Computed values

Task: estimate the HSE06 on r2SCAN+rVV10 geometries result for a free-standing (110) slab of monoclinic (P21/c) HfO2 with 8 cation layers (+1.5% equibiaxial strain, adsorbate-free) (remark: not checked against measurements; the k-mesh can miss a band edge).
Answer: two-surface average ionization energy (IE) 6.82 eV, χ (mean of both faces) 1.63 eV and theoretical bandgap (counting any surface states) 5.2 eV

Q: What does r2SCAN+rVV10 give for a freestanding Hf0.5Zr0.5O2 membrane with (111) faces and 4 cation layers, derived from the polar oIII polymorph (Pca2_1) (P along c, Hf and Zr ordered on alternate planes, F⁻ adsorption on the positive side and F-for-O substitution on the negative side, 1 of each per 45 Å²) (remark: not checked against measurements; the k-mesh can miss a band edge)?
A: The IE (positive polar face) is 7.40 eV, the IP (P⁻ surface) is 7.01 eV, the E_ea (positively polarised face) is 3.04 eV, the P− surface electron affinity is 2.66 eV and the theoretical bandgap (counting any surface states) is 4.4 eV.

Task: estimate the one-shot HSE06 on r2SCAN+rVV10 orbitals and geometries result for a free-standing (011) film of 8 cation layers cut from polar orthorhombic (Pca21) ZrO2 (polar axis c, with 1 H2O taken up on each face and 1 × (H⁺ taken off on the positive face and H⁺ added on the negative face) per 38 Å² cell) (remark: not checked against measurements; sensitive to the arrangement of H; the k-mesh can miss a band edge).
Answer: IE (positive polar face) 7.66 eV, IP (P⁻ surface) 7.54 eV, E_ea (positively polarised face) 2.42 eV, P− surface electron affinity 2.30 eV and theoretical bandgap (counting any surface states) 5.2 eV